Simulation summary

compound & symmetry & system & functional & remark & result & lab value \\
\hline
Ag₄PdY & F4̄3m, cubic & - & DFT-r2SCAN & - & electron-phonon coupling constant λ 0.667; electrons' mean free path at 300 K 5.308 nm & - \\
ordered Hf₀.₅Zr₀.₅TiN & Pm, monoclinic & - & DFT-r2SCAN & - & electron-phonon coupling constant λ 0.476; electrons' mean free path at 300 K 4.430 nm & - \\
VWSiN & Pmm2, orthorhombic & - & DFT-r2SCAN & doubtful & electron-phonon coupling constant λ 0.643; electrons' mean free path at 300 K 3.543 nm & - \\
Mo₄W₃Ta & Pmmm, orthorhombic & - & DFT-r2SCAN & - & electron-phonon coupling constant λ 0.241; electrons' mean free path at 300 K 20.21 nm & - \\
Nb₃V & Fm3̄m, cubic & - & DFT-r2SCAN & - & electron-phonon coupling constant λ 1.724; electrons' mean free path at 300 K 1.729 nm & - \\
LaYGe2 & Amm2 & - & DFT-r2SCAN & - & electron-phonon coupling constant λ 0.462; electrons' mean free path at 300 K 4.159 nm & - \\
InAg₄Sr & F4̄3m, cubic & - & DFT-r2SCAN & - & electron-phonon coupling constant λ 0.522; electrons' mean free path at 300 K 7.107 nm & - \\
Mo₃Nb₂Ta & Cmmm, orthorhombic & - & DFT-r2SCAN & - & electron-phonon coupling constant λ 0.343; electrons' mean free path at 300 K 12.37 nm & - \\
Rh₇Ir & Fm3̄m, cubic & - & DFT-r2SCAN & - & electron-phonon coupling constant λ 0.416; electrons' mean free path at 300 K 6.843 nm & - \\
GaTaZr & Imma, orthorhombic & - & DFT-r2SCAN & - & electron-phonon coupling constant λ 0.603; electrons' mean free path at 300 K 2.870 nm & - \\
Zr₄CN₃ & Pmmm, orthorhombic & - & DFT-r2SCAN & - & electron-phonon coupling constant λ 0.653; electrons' mean free path at 300 K 6.125 nm & - \\
HfNb2TaC4 & Pmmm & - & DFT-r2SCAN & - & electron-phonon coupling constant λ 0.905; electrons' mean free path at 300 K 3.610 nm & - \\
TiVMoIr & F-43m & - & DFT-r2SCAN & - & electron-phonon coupling constant λ 0.154; electrons' mean free path at 300 K 18.70 nm & - \\
W₂NbSi₆ & C222, orthorhombic & - & DFT-r2SCAN & - & electron-phonon coupling constant λ 0.287; electrons' mean free path at 300 K 8.238 nm & - \\
MoB₂ (molybdenum diboride) & Pmmn, orthorhombic & - & DFT-r2SCAN & - & electron-phonon coupling constant λ 0.239; electrons' mean free path at 300 K 16.20 nm & - \\
bcc tantalum metal & - & - & DFT-PBEsol & - & electron-phonon coupling constant λ 0.950; electrons' mean free path at 300 K 3.641 nm & electron–phonon coupling constant = 0.65 (by McMillan's formula, from Tc and Debye temperature, mu* = 0.13) \\
ScZnGaSi & Pmmm & - & DFT-r2SCAN & - & electron-phonon coupling constant λ 0.575; electrons' mean free path at 300 K 7.323 nm & - \\
B20 AlPd & - & - & DFT-PBEsol & - & electron-phonon coupling constant λ 0.195; electrons' mean free path at 300 K 15.24 nm & - \\
AlMo & Fd3̄m, cubic & - & DFT-PBEsol & doubtful: two programs disagree under PBEsol & electron-phonon coupling constant λ 0.215 & - \\
AgCdZr₆ & Pm3̄, cubic & - & DFT-r2SCAN & - & electron-phonon coupling constant λ 0.617; electrons' mean free path at 300 K 2.972 nm & - \\
AlTi₃B₄ & Pmmm, orthorhombic & - & DFT-r2SCAN & - & electron-phonon coupling constant λ 0.306; electrons' mean free path at 300 K 7.835 nm & - \\
NbVW2 & Fm-3m & - & DFT-r2SCAN & - & electron-phonon coupling constant λ 0.433; electrons' mean free path at 300 K 10.22 nm & - \\
MgZnAl & Imma & - & DFT-r2SCAN & - & electron-phonon coupling constant λ 0.494; electrons' mean free path at 300 K 10.62 nm & - \\
Mo2SnP & Pmn21 & on the lattice of Mo2AsP & DFT-PBEsol & - & electron-phonon coupling constant λ 0.653; electrons' mean free path at 300 K 2.997 nm & - \\